Compound; Case; Functional; Remark; Result
pristine β-Si3N4(10-10); "surface N atom (bonded to 3 Si; 2.1 Å below the adsorbate-free surface's top heavy atom) beside reacted AlMe3 (split into CH3Al (on N) and 2 × CH3 (on Si)), coverage 0.76 per nm²"; HSE06 ΔSCF on r2SCAN+rVV10 geometries; "its lab check passed, but had no case like this; other products may be lower"; "BE(N 1s) relative to E_vac of the surface prior to adsorption (single-line experimental calibration) 402.80 eV; N 1s core-level shift with respect to the substrate line -0.79 eV"
hydroxylated monoclinic HfO2 (001) facet with 7.6 μ-OH groups per nm²; "N atom (bonded to 3 H, and to Hf of the surface; donating an H bond to O) of intact adsorbed NH3, coverage 0.95 per nm²"; r2SCAN ΔSCF on r2SCAN+rVV10 geometries; its lab check passed, but had no case like this; BE(N 1s) relative to E_vac of the surface prior to adsorption (single-line experimental calibration) 405.26 eV